Computed values

With DFT-PBE, we obtain for V1 W1 Zr1 (Cmcm, No. 63) a volume per atom of 18 Å³/atom.